Computed values

B3LYP-D4/C-PCM with no outer waters gives [Hg(C2H7NO)(H2O)3]2+ in water (roughly trigonal bipyramidal, singlet, ligand bound by 1 alcohol OH and 1 amine N, protonated at coordinated alcohol O; ligand, in any protonation state: ethanolamine) a mercury–amine nitrogen bond length of 2.168 Å, a bond length from Hg to the ligand's alcohol OH of 2.738 Å, a minimum Hg–O(H2O) bond distance of 2.309 Å and a maximum Hg–O(water) bond length of 2.450 Å.